Calculated properties

LAK + Landauer transport predicts that Sn substituting for Ni at the (011) twin boundary in MnP-type NiSi (3.01 solute atoms per nm²) (remark: the same calculation in r2SCAN missed its lab check on pure metals' clean boundaries; the solute changed the boundary's structure; may not be converged) has a specific resistance added to the clean boundary's of 0.41 fΩ m², a specific resistance of 2.30 fΩ m², a mean electron reflection probability of 56.3 % and a Landauer conductance per area of 0.2447 ×10¹⁵ S/m².
PBEsol + Landauer transport gives the Ag impurity in a Σ13 [-111](431) symmetric tilt boundary of BCC Mo (substituting for Mo, 3.95 solute atoms per nm²) (remark: the same calculation in r2SCAN missed its lab check on pure metals' clean boundaries; may not be converged) a specific resistance added to the clean boundary's of 0.12 fΩ m², a specific resistance of 0.890 fΩ m², a mean electron reflection probability of 52.2 % and a Landauer conductance per area of 0.5861 ×10¹⁵ S/m².